First-principles data

PBEsol on HSE06 geometries predicts that the complex formed by a substitutional magnesium impurity at the boron site and a substitutional carbon impurity at the nitrogen site in h-boron nitride in P6₃/mmc, no. 194 (at the measured lattice, charge +1, spin 1/2, about Cs symmetry, nucleus: N with 3 B at 1.44 to 1.45 Å, 2.45 Å from the atom with the most spin, mean of 2 alike, the lower in isotropic coupling's size of 2 such) has an isotropic ¹⁴N hyperfine coupling a of 4.53 MHz, an axial ¹⁴N hyperfine coupling b (A∥ = a + 2b) of 1.88 MHz, a quadrupole coupling eQVzz/h of ¹⁴N of -0.12 MHz and a net spin on the atom (in its Voronoi cell) of 0.030 electrons.
DD-PBE0 on HSE06 geometries gives the complex formed by a missing aluminum atom and a substitutional hafnium impurity at the aluminum site in wurtzite aluminum nitride in P6₃mc, no. 186 (charge 0, spin 1, about Cs symmetry, nucleus: N with 4 Al at 1.89 to 1.90 Å, 2.9 Å from the atom with the most spin, mean of 2 alike) an isotropic ¹⁴N hyperfine coupling a of 2.00 MHz, an axial ¹⁴N hyperfine coupling b (A∥ = a + 2b) of 1.12 MHz, a quadrupole coupling eQVzz/h of ¹⁴N of 0.03 MHz and a net spin on the atom (in its Voronoi cell) of 0.037 electrons.